First-principles data

Q: What does GGA-PBE give for MgPtO2 (space group R-3m)?
A: The average DOS within approximately ±0.4 eV of the Fermi level is 0.731 states/eV per atom.

Q: What does rVV10 give for GeSb2Se2Te2 (space group R3m)?
A: The a is 4.226 Å and the lattice constant c is 40.62 Å.

Q: What does HSE06@PBE give for a sheet of MgSn3O4 (space group Cm) (1 layer)?
A: The calculated band-gap energy is 1.08 eV.

Q: What does PBE+D3(BJ) give for silver substituting for tin (site 2 of 2) in Cd3 Cu2 O8 Sn3 (space group C2, monoclinic) (1/6 substitution) (remark: doubtful: it includes the strain energy of another functional's geometry)?
A: The substitution energy is 1.37 eV.

Q: What does r²SCAN give for the (11-20) Al2 B1 In1 P4 surface (space group P3m1, trigonal) (5.6-Å-thick slab)?
A: The surface formation energy is 0.63 J/m^2.

Q: What does HSE06@PBE give for a neutral C-on-Si antisite (site 2 of 3) in Sn2Si3C5 (space group R3m) (30-atom cell)?
A: The calculated energy of the lowest unoccupied state relative to the highest occupied state is 1.518 eV.

Q: What does GGA-PBE give for nitrogen substituting for oxygen (2-fold site) in O2 Ti1 (space group Pnma, orthorhombic) (dopant: N, 12.5%)?
A: The total spin moment per cell is 1 μ_B and the largest local magnetic moment (spin contribution) is 0.276 μ_B.

Task: estimate the r²SCAN result for SnGeSiN4 (space group Pm).
Answer: calculated largest gap near E_F 1.982 eV and calculated energy of the lowest unoccupied state relative to the highest occupied state 1.982 eV